{"compound": "strontium titanium gallium nitride Sr2TiGaN", "space_group": "P4/mmm, No. 123", "method": "DFT-HSE06", "electronic DOS in a window of about ±0.2 eV centered on the Fermi energy [states/eV per atom]": 0.243, "electron spin polarization in an energy window around E_F [%]": 23.81, "largest single-site spin moment (m_max) [μ_B]": 0.782}
{"compound": "Ta2ZnAl", "space_group": "Amm2", "method": "DFT-HSE06", "formation enthalpy [eV per atom]": -0.17}
{"compound": "Tl2MgCaBrCl5", "space_group": "P1, No. 1", "system": "under 2 GPa", "method": "DFT-r2SCAN", "ε(0)": 13.3}
{"compound": "Ir-Pd compound IrPd", "space_group": "P4/mmm, No. 123", "method": "DFT-r2SCAN", "volume [A^3/atom]": 14.5}
{"compound": "ScInN2", "space_group": "R3m", "system": "-1% biaxial strain in the (0001) plane", "method": "DFT-PBEsol", "strain energy per atom [meV atom⁻¹]": 2.694, "average in-plane stress (σ_xx + σ_yy)/2 (tensile > 0) [GPa]": -2.787}
{"compound": "lanthanum aluminum silicide La2AlSi2", "space_group": "Immm, No. 71", "method": "PET-OMAD-S (machine-learned potential)", "lowest zone-center optical phonon frequency (negative if imaginary) [cm⁻¹]": 86.46}
{"compound": "Nb2MoZn", "space_group": "P4/mmm", "system": "-0.75% uniaxial strain along [110]", "method": "PBEsol+SOC", "theoretical band gap E_g [eV]": 0.00}
{"compound": "anatase (TiO2)", "system": "strained +3% in shear between [100] and [001]", "method": "PET-MAD-S 1.6 (machine-learned potential)", "strain energy per atom [meV atom⁻¹]": 1.247, "shearing stress [GPa]": 1.244}
{"compound": "InTiSeS", "space_group": "R3m, No. 160", "method": "DFT-r2SCAN", "remark": "without LO-TO splitting", "highest-frequency Γ mode without LO–TO splitting [cm⁻¹]": 362}
{"compound": "hafnium tantalum niobium carbide HfTaNbC3", "space_group": "P4mm, No. 99", "method": "DFT-HSE06", "theoretical band gap E_g [eV]": 0.00}
{"compound": "strontium tin fluoride SrSnF6", "space_group": "Fm-3m, No. 225", "method": "PET-MAD-S 1.6 (machine-learned potential)", "bulk modulus B_0 [GPa]": 52}
{"compound": "Mn-Nb-Pt compound MnNbPt2", "space_group": "P4/mmm, No. 123", "method": "DFT-HSE06", "theoretical band gap E_g [eV]": 0.00}
{"compound": "lanthanum aluminum oxide LaAlO3", "space_group": "P63/mmc, No. 194", "method": "DFT-PBEsol", "remark": "without LO-TO splitting", "highest-frequency Γ mode without LO–TO splitting [cm⁻¹]": 889}
{"compound": "LaCaTeSe", "space_group": "R3m, No. 160", "method": "DFT-r2SCAN", "density ρ [g cm⁻³]": 5.314, "average nearest-neighbor distance ⟨d_NN⟩ [Å]": 3.051, "cell length a [Å]": 4.365, "unit-cell parameter c [Å]": 21.90, "average distance from the La site to its 6 nearest neighbors [Å]": 3.161}
{"compound": "Sr-Mg-Al compound Sr2MgAl", "space_group": "R3m, No. 160", "method": "DFT-PBEsol", "formation enthalpy [eV per atom]": -0.02}
{"compound": "InYGe2O7", "space_group": "C2, No. 5", "method": "r2SCAN+D3(BJ)", "CBM effective mass [m0]": 0.36}
{"compound": "ZrAu2Ga", "space_group": "Fm-3m", "system": "on the lattice of ZrCu2Ga", "method": "WC", "electronic DOS in a window of about ±0.2 eV centered on the Fermi energy [states/eV per atom]": 0.299}
{"compound": "BiRb2SbO4", "space_group": "C2, No. 5", "method": "SevenNet-0 (machine-learned potential)", "aggregate shear-wave velocity V_S [km/s]": 1.541, "Debye temperature from elastic constants [K]": 180.2}
{"compound": "L10 CdPt", "method": "DFT-PBEsol", "phonon-limited in-plane resistivity ρ_ab at 300 K [μΩ·cm]": 4.358, "phonon contribution to the c-axis resistivity at 300 K [μΩ·cm]": 2.570, "electron-phonon coupling parameter": 0.155, "electronic MFP λ_e (T = 300 K) [nm]": 32.59}
{"compound": "Ni3Ru3Ge2Si", "space_group": "P-62m, No. 189", "method": "HISS+SOC", "theoretical band gap E_g [eV]": 0.00}
{"compound": "Pt2Sn2S4TeSe3", "space_group": "Cm, No. 8", "method": "HSE06+D3(BJ)", "theoretical band gap E_g [eV]": 1.16}
{"compound": "Zn2Mg3S2SeTe2", "space_group": "Cm, No. 8", "method": "DFT-r2SCAN", "volume [A^3/atom]": 25.7}
{"compound": "Ba2SnTe3", "space_group": "P-3m1", "method": "DFT-PBEsol", "lowest zone-center optical phonon frequency (negative if imaginary) [cm⁻¹]": 41.95, "Tr(κ_L)/3 at 300 K [W/(m·K)]": 1.503, "phonon thermal conductivity κ_ph in the plane normal to c at 300 K [W/(m·K)]": 1.406, "κ_L along the c axis at 300 K [W/(m·K)]": 1.696, "direction-averaged lattice contribution to the thermal conductivity at 300 K with every element isotopically pure [W/(m·K)]": 1.510, "relative permittivity ε_r (electronic contribution, averaged over directions)": 9.507}
{"compound": "Ca2GeS3", "space_group": "P-3m1, No. 164", "method": "PET-MAD-S 1.6 (machine-learned potential)", "volume [A^3/atom]": 22.5}
{"compound": "B4PAsSb2", "space_group": "Amm2, No. 38", "system": "(010) plane strained biaxially by +1.5%, remaining dimensions unchanged", "method": "vdW-DF3-opt2", "strain energy per atom [meV atom⁻¹]": 6.516, "average in-plane stress (σ_xx + σ_yy)/2 (tensile > 0) [GPa]": 4.454}
{"compound": "Sr2AsBr", "space_group": "R-3m, No. 166", "system": "(0001) plane strained biaxially by +3.6%, remaining dimensions unchanged", "method": "DFT-r2SCAN", "ε(0)": 14.5}
{"compound": "Cu2Na2SSe", "space_group": "Amm2, No. 38", "method": "DFT-PBEsol", "volume [A^3/atom]": 22.6}
{"compound": "potassium strontium tin telluride K2SrSnTe4", "space_group": "I-42m, No. 121", "system": "-1.5% strain applied along the [100] axis", "method": "DFT-PBEsol", "remark": "doubtful", "relative permittivity ε_r (electronic contribution, averaged over directions)": 7.504, "orientationally averaged refractive index in the long-wavelength limit": 2.739}
{"compound": "Ti-Ag-Al compound TiAgAl", "space_group": "Immm, No. 71", "method": "DFT-PBEsol", "volume [A^3/atom]": 16.1}
{"compound": "rock-salt CdS", "space_group": "Fm-3m", "system": "+4.5% uniaxial strain along [001], other dimensions held", "method": "DFT-r2SCAN", "strain energy per atom [meV atom⁻¹]": 14.58, "longitudinal stress in uniaxial tension (+) or compression (−) [GPa]": 4.661}
{"compound": "TaSnAsO6", "space_group": "P312, No. 149", "method": "DFT-HSE06", "CBM effective mass [m0]": 0.77}
{"compound": "Bi3SbS3Te3", "space_group": "Pm, No. 6", "system": "-1.6% strain applied along the [010] axis", "method": "r2SCAN+D3(BJ)", "distance from antimony to the furthest atom in its first coordination sphere [Å]": 2.971, "strain averaged over the two transverse directions [%]": 0.511}